Computed values

MgCd₆SeTe₆ (R3m, rhombohedral)
functional: DFT (PBEsol)
shear modulus (Hill average): 14.12 GPa
Young's modulus (Hill average): 38.05 GPa
elastic constant C11: 64.64 GPa
elastic constant C12: 32.29 GPa